Relaxed structures from a DFT study of these cases:
- N on O's site with added H near the interface of amorphous Al2O3 on amorphous InGa3Zn2O8
- N on O's site near the interface of amorphous Al2O3 on amorphous InGa3Zn2O8

They can include metastable forms and reference structures, such as a clean host or a free molecule. Learned potentials proposed many of the starting structures, and made any amorphous part.

A periodic cell (Al52Ga30HIn10NO157Zn20, charge +5, net moment 1 μB), relaxed in r2SCAN:
271
Lattice="11 0 0 0 11 0 0 0 25.3497" pbc="T T T"
Ga 8.261 3.886 0.204
O 7.789 9.382 0.236
O 0.262 9.898 0.336
In 2.475 3.856 0.369
O 5.488 7.082 0.417
Zn 7.319 0.302 0.694
Zn 3.572 0.718 0.763
Ga 9.523 9.165 0.908
Ga 5.496 5.216 0.972
O 8.777 5.517 1.032
Ga 3.384 7.245 0.999
O 5.785 3.253 1.215
O 3.626 5.392 1.166
In 10.849 6.21 1.184
O 1.482 7.714 1.201
O 8.98 2.888 1.593
Zn 10.925 2.935 1.68
O 0.32 1.056 1.756
O 2.938 2.341 1.755
Zn 1.442 9.622 1.937
O 3.168 10.378 2.08
O 8.907 10.581 2.158
O 6.199 0.455 2.311
O 9.754 7.826 2.272
O 0.566 4.595 2.392
Zn 8.132 6.505 2.621
Ga 5.987 2.216 2.681
O 3.894 7.79 2.73
O 5.933 5.606 2.81
Ga 10.225 0.46 3.102
O 7.106 8.091 3.083
Zn 8.685 3.833 3.184
Ga 2.717 2.13 3.534
Ga 5.514 7.354 3.469
In 7.231 10.084 3.525
O 0.299 9.899 3.593
Ga 3.784 10.228 3.749
O 4.57 2.68 3.925
Zn 4.649 4.728 3.921
Ga 10.532 8.159 3.903
O 7.234 2.685 3.956
O 0.849 6.886 3.969
Ga 1.1 4.995 4.102
O 8.708 5.419 4.179
Zn 2.714 7.279 4.243
O 9.988 1.917 4.258
O 2.764 0.626 4.616
O 1.633 3.141 4.582
O 5.377 9.905 4.581
O 3.015 5.362 4.749
O 2.914 9.034 5.024
O 8.544 10.822 4.996
Ga 8.28 1.681 5.132
Zn 1.33 10.189 5.18
O 5.086 7.28 5.313
Ga 5.434 2.658 5.601
O 9.928 8.268 5.595
O 5.831 4.451 5.696
Zn 10.806 2.951 5.787
O 0.414 4.9 5.883
O 6.606 1.357 6.116
In 7.865 5.15 6.052
Ga 4.518 8.93 6.054
O 8.763 3.049 6.409
In 2.354 4.156 6.508
Zn 10.788 6.683 6.533
Zn 4.8 5.913 6.659
Zn 2.602 0.999 6.763
In 9.012 9.713 6.757
O 3.989 2.571 6.856
O 1.143 10.679 6.979
O 4.337 10.654 7.05
O 6.963 9.391 7.216
Ga 6.155 0.03 7.314
O 1.19 2.548 7.318
O 9.155 6.072 7.339
O 1.299 7.612 7.329
O 6.438 6.064 7.726
O 4.197 8.257 7.862
O 3.33 5.348 7.954
O 9.071 0.39 8.115
Ga 0.935 9.23 8.064
In 8.199 2.284 8.309
O 10.134 9.01 8.471
Ga 4.553 2.194 8.629
Zn 2.665 7.13 8.555
O 6.213 1.357 8.691
In 6.214 8.023 8.738
Ga 3.879 10.017 8.834
Ga 0.602 2.761 9.044
Zn 9.235 5.213 8.981
O 3.358 0.922 9.135
O 9.895 3.356 9.235
Ga 6.107 5.038 9.225
O 7.579 4.04 9.475
O 2.134 9.58 9.539
O 4.802 3.709 9.597
O 5.514 9.845 9.675
Ga 9.73 0.133 9.891
O 1.647 4.123 9.893
Ga 3.381 4.854 9.933
O 5.007 6.402 9.905
Ga 9.48 8.087 9.934
O 0.298 1.181 10.005
O 7.733 7.566 10.04
Zn 2.017 0.48 10.443
O 10.01 6.367 10.373
O 8.262 1.184 10.519
O 1.974 7.096 10.455
Zn 6.399 0.351 10.56
O 9.856 9.599 10.984
In 8.759 3.055 11.221
In 0.721 5.573 11.176
N 3.032 2.408 11.483
Ga 1.989 8.741 11.529
Ga 4.555 6.959 11.615
Zn 7.935 6.524 11.75
H 0.258 2.839 11.789
O 3.577 5.326 11.809
O 3.797 8.572 11.917
O 10.67 3.585 11.97
O 5.44 0.696 12.186
O 8.159 4.686 12.25
O 2.108 10.645 12.16
O 3.533 2.401 12.51
O 6.077 6.894 12.604
O 0.654 8.342 12.904
Ga 9.932 9.374 12.927
O 10.327 0.376 12.997
O 8.558 7.994 12.982
Zn 4.544 10.039 12.997
O 0.66 5.558 13.219
Ga 1.096 0.717 13.302
Zn 4.582 4.628 13.254
Ga 6.228 1.721 13.472
O 8.091 2.064 13.622
O 6.049 3.555 13.609
O 1.147 2.535 13.687
Ga 6.883 8.112 13.781
Al 0.123 3.988 13.854
Al 7.845 4.005 13.857
O 6.34 9.861 13.954
Al 0.79 7.031 14.163
O 9.521 4.076 14.65
Ga 9.35 0.766 14.671
O 3.506 9.111 14.658
O 9.637 9.835 14.739
O 7.48 5.489 14.855
O 1.95 0.607 14.984
O 4.283 5.589 15.017
O 5.447 1.246 15.148
O 2.219 6.702 15.11
O 10.44 7.068 15.284
Al 3.877 7.463 15.277
O 5.82 7.469 15.288
Al 1.518 2.341 15.545
O 3.233 3.198 15.48
Al 2.314 10.022 15.532
Al 6.334 10.735 15.493
O 0.903 4.14 15.599
Al 2.591 4.938 15.713
Al 5.924 5.625 15.739
Al 8.926 6.205 15.674
O 10.515 1.813 15.809
O 7.937 0.297 15.947
Al 10.022 8.707 16.027
O 0.821 9.274 16.119
Al 4.745 2.585 16.176
O 8.364 7.898 16.166
Al 9.794 3.404 16.388
O 5.845 3.952 16.517
O 5.747 9.6 16.669
Al 6.733 8.045 16.839
O 8.168 2.73 17.029
O 9.036 5.026 17.013
O 3.909 7.67 17.109
O 2.964 10.321 17.22
O 6.654 6.185 17.334
Al 7.35 4.259 17.45
Al 7.996 1.066 17.543
O 1.646 2.248 17.505
O 2.597 5.173 17.498
O 4.365 1.795 17.711
Al 4.346 9.298 17.663
Al 1.083 9.438 17.863
Al 2.782 0.976 18.143
O 10.547 3.357 18.13
O 10.267 8.973 18.165
Al 1.26 4.226 18.31
Al 2.88 6.771 18.25
O 6.609 0.457 18.425
O 9.496 0.674 18.416
Al 0.043 1.639 18.423
O 1.522 7.868 18.445
O 1.053 0.051 18.582
O 0.224 5.644 18.599
O 6.939 8.38 18.57
Al 9.561 4.941 18.969
Al 7.33 6.672 19.024
Al 10.8 7.309 19.07
O 7.634 4.567 19.163
O 9.071 6.723 19.155
Al 5.245 1.363 19.283
O 4.649 9.396 19.363
Al 9.536 10.169 19.381
Al 6.449 9.817 19.623
O 3.451 0.795 19.777
O 3.633 6.601 19.83
O 1.993 4.096 20.008
O 0.603 1.804 20.146
O 6.074 2.681 20.215
O 6.115 6.22 20.205
O 8.083 10.116 20.292
Al 1.075 0.074 20.506
Al 6.271 4.458 20.556
O 2.134 9.65 20.59
O 5.704 0.239 20.705
O 9.912 4.594 20.694
Al 3.031 5.309 20.841
O 0.201 7.389 20.786
O 10.541 10.241 20.786
Al 3.857 10.254 20.814
Al 5.068 7.393 21.032
Al 1.369 2.918 21.225
O 6.321 8.689 21.263
O 4.462 4.419 21.409
Al 6.694 1.555 21.578
Al 0.145 5.716 21.611
Al 1.761 8.096 21.55
O 3.69 8.355 21.833
O 1.939 6.191 21.914
Al 7.686 9.58 21.941
O 8.352 2.259 21.958
Al 8.929 4.081 22.099
O 7.271 4.744 22.062
O 2.727 2.344 22.248
O 1.041 0.382 22.291
O 0.563 3.935 22.394
Al 4.2 3.199 22.646
Al 10.674 10.156 22.62
O 3.936 10.877 22.59
O 9.162 9.015 22.745
O 7.138 0.077 22.842
O 5.173 6.628 22.819
O 5.66 2.237 22.892
O 9.88 5.884 22.877
Al 2.505 0.763 23.096
O 0.887 8.808 23.058
Al 6.608 5.758 23.355
Al 9.322 7.405 23.537
Al 4.247 8.01 23.484
Al 8.707 1.622 23.593
Al 5.439 10.889 23.563
O 10.046 0.495 23.949
O 9.319 3.524 23.91
O 7.607 7.112 23.942
Al 0.072 3.975 24.055
O 5.49 9.164 24.06
O 4.078 3.426 24.4
O 2.938 7.979 24.638
O 6.581 4.58 24.733
O 2.154 0.518 24.771
Al 5.735 2.593 24.79
Al 1.091 8.389 24.802
O 7.539 1.958 24.908
O 0.914 5.182 25.007
O 10.299 7.72 24.984
Al 6.642 8.191 25.012
O 5.209 0.825 25.055
O 0.616 2.623 25.079
Al 0.441 0.758 25.279

A periodic cell (Al52Ga30HIn10NO157Zn20, charge +3, net moment 1 μB), relaxed in r2SCAN:
271
Lattice="11 0 0 0 11 0 0 0 25.3497" pbc="T T T"
Ga 8.26 3.925 0.208
O 7.809 9.393 0.205
O 0.247 9.905 0.321
In 2.455 3.872 0.402
O 5.474 7.103 0.372
Zn 7.417 0.326 0.711
Zn 3.554 0.715 0.75
Ga 9.524 9.151 0.918
Ga 5.486 5.231 0.951
O 8.808 5.544 1.011
Ga 3.388 7.28 0.973
O 3.624 5.423 1.128
O 5.779 3.256 1.202
In 10.88 6.22 1.205
O 1.485 7.729 1.172
O 8.961 2.902 1.578
O 2.928 2.329 1.74
Zn 10.9 2.908 1.699
O 0.299 1.033 1.765
Zn 1.413 9.642 1.939
O 3.184 10.298 1.98
O 8.911 10.592 2.135
O 6.208 0.426 2.258
O 0.634 4.553 2.329
O 9.774 7.832 2.286
Ga 5.987 2.182 2.649
Zn 8.151 6.48 2.633
O 3.92 7.811 2.692
O 5.957 5.62 2.763
O 7.131 8.101 2.995
Ga 10.217 0.434 3.147
Zn 8.686 3.778 3.225
Ga 5.543 7.377 3.43
Ga 2.732 2.09 3.528
In 7.234 10.082 3.523
O 0.308 9.887 3.61
Ga 3.785 10.141 3.668
O 0.865 6.847 3.849
O 4.584 2.637 3.888
O 7.252 2.604 3.914
Zn 4.714 4.69 3.895
Ga 10.569 8.131 3.932
Ga 1.147 4.954 4.054
O 9.977 1.946 4.238
O 8.693 5.389 4.182
Zn 2.735 7.225 4.188
O 2.773 0.537 4.493
O 5.377 9.833 4.507
O 1.64 3.091 4.575
O 3.024 5.316 4.578
O 8.633 10.791 4.942
O 2.919 8.963 4.988
Ga 8.279 1.644 5.15
Zn 1.402 10.199 5.188
O 5.147 7.274 5.255
Ga 5.428 2.58 5.579
O 5.878 4.372 5.626
O 10.02 8.227 5.643
Zn 10.783 2.97 5.798
O 0.432 4.894 5.819
O 6.599 1.254 6.049
Ga 4.506 8.889 6.044
In 7.873 5.129 6.089
O 8.745 3.023 6.409
In 2.371 4.117 6.47
Zn 4.853 5.89 6.543
Zn 10.85 6.628 6.636
O 3.978 2.493 6.795
In 9.096 9.71 6.766
Zn 2.496 0.983 7.028
O 1.185 10.548 7.01
O 4.378 10.589 7.008
O 7.053 9.36 7.214
O 1.13 2.549 7.321
Ga 6.181 10.965 7.331
O 9.198 6.002 7.367
O 1.34 7.457 7.538
O 3.455 5.317 7.673
O 6.448 6.025 7.695
O 4.199 8.217 7.85
O 9.13 0.429 8.046
Ga 1.042 9.119 8.169
In 8.192 2.3 8.346
O 10.201 9.071 8.527
O 6.231 1.357 8.641
Ga 4.566 2.168 8.567
Zn 2.814 6.834 8.687
In 6.217 7.987 8.742
Ga 3.877 9.962 8.805
O 3.314 0.908 8.987
Ga 0.55 2.758 9.068
Zn 9.071 5.24 9.069
Ga 5.917 5.026 9.188
O 9.842 3.365 9.287
O 7.456 4.051 9.455
O 4.688 3.668 9.57
O 2.196 9.593 9.619
O 5.548 9.877 9.588
Ga 9.827 0.111 9.809
O 1.605 4.137 9.835
O 5.072 6.487 9.932
O 0.387 1.137 9.972
O 7.774 7.607 10.017
Ga 9.51 8.118 9.963
O 9.985 6.379 10.396
Zn 6.472 0.317 10.523
O 8.319 1.155 10.455
O 1.986 7.109 10.519
Zn 2.221 0.708 10.627
Ga 3.256 3.954 10.711
O 9.873 9.635 10.999
In 0.722 5.603 11.136
In 8.775 2.99 11.28
Ga 2.065 8.741 11.534
N 2.965 2.317 11.6
Zn 7.946 6.531 11.729
Ga 4.574 6.794 11.679
H 0.325 2.87 11.812
O 10.697 3.589 11.975
O 3.637 5.191 12.028
O 3.833 8.435 12.029
O 5.529 0.643 12.129
O 8.182 4.674 12.237
O 2.256 10.587 12.252
O 6.159 6.92 12.571
O 3.493 2.272 12.815
O 0.667 8.375 12.917
Ga 9.984 9.413 12.912
Zn 4.488 10.063 12.942
O 10.466 0.402 13.034
O 8.595 8.025 12.978
O 0.661 5.58 13.21
Ga 1.259 0.793 13.286
Ga 6.189 1.737 13.415
O 8.105 2.062 13.547
Zn 4.17 4.067 13.557
O 6.034 3.559 13.657
Ga 6.887 8.159 13.716
O 1.084 2.577 13.782
Al 0.095 4.029 13.845
Al 7.811 4.023 13.84
O 6.315 9.879 13.945
Al 0.781 7.059 14.141
Ga 9.394 0.803 14.64
O 9.503 4.072 14.652
O 3.495 9.142 14.709
O 9.597 9.875 14.713
O 7.482 5.5 14.86
O 1.968 0.665 15.047
O 5.442 1.269 15.137
O 4.229 5.622 15.076
O 2.175 6.756 15.15
O 10.422 7.098 15.264
Al 3.865 7.483 15.269
O 5.814 7.49 15.265
O 3.24 3.266 15.468
Al 2.29 10.056 15.536
Al 6.337 10.762 15.462
Al 1.476 2.38 15.574
O 0.878 4.191 15.662
Al 5.898 5.644 15.684
Al 8.909 6.244 15.667
Al 2.554 5.018 15.756
O 7.936 0.346 15.926
O 10.508 1.83 15.883
Al 10.003 8.74 15.976
O 0.779 9.326 16.126
Al 4.754 2.598 16.169
O 8.364 7.93 16.185
Al 9.788 3.445 16.39
O 5.828 3.976 16.518
O 5.747 9.64 16.659
Al 6.71 8.067 16.807
O 8.157 2.777 17.032
O 9.036 5.069 17.013
O 3.915 7.697 17.119
O 2.933 10.338 17.241
O 6.645 6.204 17.313
Al 7.335 4.311 17.426
Al 7.988 1.105 17.518
O 1.644 2.301 17.526
O 2.587 5.212 17.539
Al 4.34 9.333 17.638
O 4.349 1.813 17.701
Al 1.065 9.472 17.866
Al 2.763 1.002 18.139
O 10.527 3.397 18.147
O 10.261 9.005 18.206
Al 1.236 4.261 18.312
Al 2.877 6.816 18.257
O 6.606 0.494 18.418
O 9.472 0.71 18.424
Al 0.019 1.675 18.405
O 1.512 7.902 18.447
O 1.031 0.091 18.58
O 0.205 5.684 18.607
O 6.907 8.402 18.552
Al 9.543 4.975 18.961
Al 7.31 6.7 19
Al 10.779 7.349 19.072
O 7.618 4.599 19.15
O 9.049 6.756 19.165
Al 5.236 1.392 19.269
O 4.633 9.438 19.347
Al 9.522 10.206 19.382
Al 6.435 9.845 19.602
O 3.434 0.834 19.774
O 3.619 6.638 19.843
O 1.97 4.13 20.017
O 0.581 1.837 20.141
O 6.06 2.712 20.207
O 6.1 6.247 20.19
O 8.065 10.132 20.283
Al 1.055 0.111 20.5
Al 6.266 4.488 20.541
O 2.117 9.686 20.585
O 5.69 0.271 20.691
O 9.898 4.622 20.687
Al 3.014 5.337 20.843
O 0.189 7.421 20.787
Al 3.843 10.29 20.798
O 10.519 10.285 20.793
Al 5.05 7.418 21.018
Al 1.35 2.944 21.224
O 6.3 8.714 21.251
O 4.446 4.446 21.404
Al 1.749 8.128 21.547
Al 6.68 1.585 21.57
Al 0.129 5.743 21.604
O 3.675 8.384 21.826
O 1.921 6.217 21.916
Al 7.668 9.6 21.93
O 8.339 2.291 21.952
Al 8.923 4.122 22.099
O 7.259 4.772 22.053
O 2.713 2.376 22.248
O 1.029 0.417 22.284
O 0.536 3.953 22.394
Al 4.187 3.233 22.65
Al 10.659 10.188 22.62
O 3.925 10.906 22.575
O 9.146 9.038 22.736
O 7.119 0.101 22.823
O 5.163 6.651 22.8
O 5.652 2.276 22.881
O 9.849 5.911 22.855
O 0.873 8.84 23.049
Al 2.494 0.79 23.09
Al 6.596 5.784 23.349
Al 9.31 7.43 23.535
Al 4.246 8.034 23.472
Al 8.699 1.655 23.585
Al 5.426 10.912 23.555
O 10.029 0.517 23.94
O 9.308 3.547 23.907
O 7.595 7.137 23.928
O 5.49 9.189 24.044
Al 0.068 3.973 24.063
O 4.065 3.457 24.401
O 2.93 8.006 24.61
O 6.583 4.607 24.728
O 2.13 0.526 24.756
Al 5.718 2.6 24.788
Al 1.082 8.408 24.792
O 7.527 1.962 24.896
O 5.166 0.855 25.024
O 0.91 5.192 24.989
O 10.299 7.724 24.975
Al 6.64 8.219 25.005
O 0.593 2.621 25.084
Al 0.426 0.762 25.285

A periodic cell (Al52Ga30HIn10NO157Zn20, charge +4), relaxed in r2SCAN:
271
Lattice="11 0 0 0 11 0 0 0 25.3497" pbc="T T T"
Ga 8.263 3.91 0.198
O 7.812 9.391 0.209
O 0.261 9.905 0.33
In 2.461 3.865 0.394
O 5.484 7.096 0.374
Zn 7.403 0.318 0.707
Zn 3.565 0.721 0.762
Ga 5.495 5.226 0.942
Ga 9.531 9.158 0.911
O 8.801 5.535 1.003
Ga 3.393 7.263 0.969
O 3.631 5.411 1.138
O 5.787 3.255 1.201
In 10.872 6.218 1.189
O 1.492 7.726 1.176
O 8.961 2.897 1.582
Zn 10.902 2.921 1.689
O 0.308 1.049 1.755
O 2.93 2.336 1.754
Zn 1.44 9.624 1.939
O 3.163 10.384 2.075
O 8.913 10.587 2.145
O 6.213 0.429 2.267
O 0.612 4.57 2.339
O 9.766 7.829 2.274
Ga 5.988 2.184 2.647
Zn 8.142 6.494 2.607
O 3.917 7.82 2.683
O 5.956 5.618 2.761
O 7.121 8.105 3.019
Ga 10.233 0.439 3.121
Zn 8.668 3.802 3.202
Ga 5.532 7.369 3.422
Ga 2.72 2.094 3.537
In 7.229 10.085 3.53
O 0.31 9.889 3.596
Ga 3.772 10.208 3.75
O 4.581 2.639 3.888
O 7.24 2.618 3.929
Zn 4.683 4.694 3.861
O 0.867 6.868 3.872
Ga 10.555 8.137 3.913
Ga 1.136 4.979 4.055
O 9.989 1.923 4.24
O 8.704 5.408 4.159
Zn 2.737 7.251 4.178
O 2.742 0.589 4.613
O 1.633 3.116 4.569
O 3.022 5.336 4.588
O 5.376 9.897 4.562
O 2.915 8.985 5.007
O 8.595 10.79 4.978
Ga 8.297 1.651 5.136
Zn 1.33 10.135 5.213
O 5.135 7.294 5.254
Ga 5.466 2.62 5.555
O 5.882 4.414 5.609
O 10.055 8.273 5.638
Zn 10.803 2.972 5.778
O 0.434 4.907 5.829
O 6.631 1.315 6.099
In 7.874 5.153 6.052
Ga 4.509 8.899 6.058
O 8.765 3.043 6.39
In 2.375 4.137 6.461
Zn 4.845 5.901 6.536
Zn 10.857 6.654 6.609
Zn 2.567 0.969 6.83
O 4.005 2.518 6.773
In 9.071 9.706 6.78
O 1.202 10.564 7.026
O 4.367 10.619 7.028
O 7.024 9.372 7.237
O 1.16 2.542 7.303
O 9.177 6.064 7.322
Ga 6.177 10.988 7.314
O 1.348 7.465 7.534
O 3.465 5.307 7.701
O 6.436 6.05 7.699
O 4.188 8.244 7.864
O 9.104 0.417 8.098
Ga 1.021 9.126 8.158
In 8.172 2.297 8.296
Ga 4.554 2.165 8.534
O 10.184 9.025 8.497
O 6.216 1.351 8.661
Zn 2.818 6.854 8.674
In 6.191 8.007 8.762
Ga 3.862 9.992 8.819
O 3.312 0.928 9.025
Ga 0.543 2.744 9.024
Zn 9.086 5.26 8.995
O 9.842 3.384 9.226
Ga 5.923 5.042 9.173
O 7.466 4.065 9.436
O 4.72 3.651 9.573
O 2.166 9.598 9.628
O 5.506 9.871 9.655
Ga 9.756 0.152 9.877
O 1.594 4.091 9.893
O 5.045 6.473 9.941
Ga 9.482 8.12 9.942
O 0.324 1.18 10.016
O 7.747 7.608 10.031
O 9.967 6.377 10.362
Zn 6.409 0.353 10.543
Zn 2.117 0.612 10.548
O 8.264 1.2 10.499
O 2.01 7.083 10.529
Ga 3.289 4.053 10.641
O 9.838 9.633 10.991
In 0.688 5.61 11.12
In 8.713 3.095 11.179
N 3.005 2.315 11.542
Ga 2.039 8.736 11.532
Zn 7.904 6.547 11.731
Ga 4.554 6.825 11.678
H 0.19 2.81 11.767
O 10.632 3.573 11.971
O 3.651 5.179 12.042
O 3.806 8.458 12.033
O 5.463 0.687 12.175
O 2.183 10.61 12.223
O 8.141 4.699 12.252
O 6.123 6.939 12.592
O 3.453 2.234 12.667
O 0.646 8.361 12.898
Ga 9.948 9.394 12.917
O 10.382 0.388 13.013
O 8.578 8.015 12.987
Zn 4.513 10.035 12.976
O 0.658 5.561 13.184
Ga 1.156 0.725 13.304
Ga 6.244 1.701 13.468
O 8.105 2.056 13.637
O 6.037 3.528 13.633
Zn 4.264 4.196 13.605
O 1.13 2.552 13.706
Ga 6.884 8.153 13.749
Al 0.101 4.001 13.82
Al 7.818 4.011 13.853
O 6.333 9.891 13.958
Al 0.779 7.04 14.122
Ga 9.359 0.788 14.657
O 9.515 4.098 14.65
O 3.508 9.145 14.702
O 9.618 9.859 14.729
O 7.474 5.487 14.868
O 1.95 0.642 15.024
O 4.252 5.628 15.098
O 2.192 6.742 15.107
O 5.444 1.256 15.163
O 10.437 7.08 15.258
Al 3.872 7.487 15.275
O 5.825 7.494 15.284
O 3.272 3.261 15.404
Al 1.48 2.364 15.544
Al 2.302 10.047 15.547
Al 6.336 10.75 15.497
O 0.905 4.167 15.601
Al 2.554 5.01 15.74
Al 5.916 5.656 15.728
Al 8.927 6.214 15.655
O 10.515 1.838 15.829
O 7.939 0.315 15.954
Al 10.019 8.718 15.99
O 0.799 9.305 16.133
Al 4.762 2.599 16.179
O 8.378 7.906 16.181
Al 9.786 3.431 16.385
O 5.839 3.974 16.524
O 5.75 9.62 16.678
Al 6.737 8.064 16.828
O 8.164 2.76 17.029
O 9.04 5.054 17.016
O 3.902 7.69 17.116
O 2.955 10.34 17.236
O 6.652 6.205 17.334
Al 7.348 4.294 17.439
Al 7.992 1.093 17.538
O 1.655 2.282 17.493
O 2.581 5.199 17.52
O 4.351 1.827 17.709
Al 4.342 9.317 17.656
Al 1.067 9.46 17.876
Al 2.773 0.996 18.138
O 10.547 3.384 18.131
O 10.266 8.996 18.204
Al 1.245 4.253 18.325
Al 2.876 6.8 18.259
O 6.601 0.488 18.422
O 9.488 0.704 18.422
Al 0.036 1.664 18.41
O 1.516 7.89 18.453
O 1.044 0.083 18.578
O 0.213 5.673 18.61
O 6.937 8.403 18.566
Al 9.551 4.966 18.969
Al 7.324 6.697 19.018
Al 10.786 7.338 19.08
O 7.631 4.585 19.159
O 9.061 6.744 19.171
Al 5.237 1.387 19.279
O 4.644 9.416 19.36
Al 9.53 10.199 19.386
Al 6.444 9.839 19.616
O 3.445 0.818 19.772
O 3.63 6.623 19.837
O 1.988 4.12 20.016
O 0.602 1.833 20.136
O 6.067 2.703 20.212
O 6.109 6.239 20.196
O 8.074 10.143 20.292
Al 1.069 0.103 20.503
Al 6.27 4.479 20.549
O 2.125 9.676 20.584
O 5.695 0.261 20.699
O 9.911 4.608 20.691
Al 3.028 5.33 20.848
O 0.195 7.411 20.794
Al 3.852 10.275 20.808
O 10.532 10.279 20.791
Al 5.063 7.415 21.02
Al 1.367 2.936 21.227
O 6.318 8.707 21.256
O 4.458 4.438 21.409
Al 1.756 8.121 21.55
Al 6.689 1.576 21.573
Al 0.141 5.733 21.611
O 3.687 8.38 21.825
O 1.934 6.213 21.916
Al 7.681 9.598 21.937
O 8.348 2.28 21.951
Al 8.929 4.106 22.098
O 7.269 4.764 22.055
O 2.727 2.366 22.248
O 1.04 0.413 22.286
O 0.556 3.952 22.393
Al 10.67 10.183 22.621
O 3.932 10.897 22.582
Al 4.197 3.224 22.652
O 9.16 9.032 22.736
O 7.132 0.097 22.832
O 5.171 6.647 22.801
O 5.659 2.262 22.886
O 9.864 5.9 22.863
Al 2.504 0.783 23.096
O 0.886 8.837 23.051
Al 6.604 5.78 23.346
Al 9.32 7.423 23.532
Al 4.254 8.031 23.473
Al 8.704 1.64 23.583
Al 5.435 10.909 23.559
O 10.04 0.509 23.942
O 9.318 3.536 23.904
O 7.605 7.133 23.926
O 5.497 9.185 24.046
Al 0.075 3.976 24.058
O 4.072 3.447 24.403
O 2.939 8.003 24.614
O 6.586 4.599 24.722
O 2.146 0.522 24.765
Al 5.726 2.595 24.787
Al 1.091 8.406 24.793
O 7.536 1.96 24.898
O 5.18 0.847 25.036
O 0.919 5.192 24.989
O 10.307 7.726 24.973
Al 6.648 8.213 25.002
O 0.607 2.623 25.078
Al 0.438 0.762 25.283
